Crystal, Space group, Case, Method, Remark, Result
Sr2CaMoN4, Pmn21, "neutral Ca vacancy, 32-atom cell", r²SCAN, -, mean outward shift of the defect site's first shell of neighbours 0.249 Å; largest shift of a host atom 0.472 Å
W5Mo3, R32, -, r²SCAN, -, lattice constant a 7.134 Å; lattice constant c 8.734 Å; density 15.62 g/cm³; mean distance to the nearest neighbour 2.596 Å; shortest distance between two atoms 2.522 Å
YCuP, "I41md, No. 109", "(110) facet, 6.9 Å thick", r2SCAN+SOC, -, density of states within about 0.2 eV of the Fermi level 0.425 states/eV per atom
ZrIr2In, "I4/mmm, No. 139", "(100) facet, 6.4 Å thick", HSE12s+SOC, doubtful: it includes the strain energy of another functional's geometry, surface energy 2.24 J/m²
La3Ir7Pt2, C2/m, "Ce substituting for La (16-fold site), 1 in 9", PET-OMat-S (machine-learned potential), -, substitution energy -0.36 eV
Pd3AgAu4In4, "P3m1, No. 156", -, AM05, doubtful: it includes the strain energy of another functional's geometry, formation energy -0.26 eV per atom
La3Bi2Te, P-3m1, "(11-20) surface, 9.2 Å film", HSE, -, calculated band gap 0.00 eV
SnAs, -, "(10-10) surface slab, thickness t ≈ 10 Å", TASK, -, work function 4.71 eV